DFT results

c-indium oxide, Be dopant on an In site (Be_In), charge 0, spin 1/2, on the In site with 6 O at a mean 2.19 Å, about C1 symmetry, nucleus: In with 6 O at 2.18 to 2.20 Å, 3.7 Å from the atom with the most spin by DD-PBE0 on HSE06 geometries (remark: a lower, rearranged state exists) -> ¹¹⁵In nuclear quadrupole coupling constant 151 MHz, atomic spin population (Voronoi partitioning) -0.001 electrons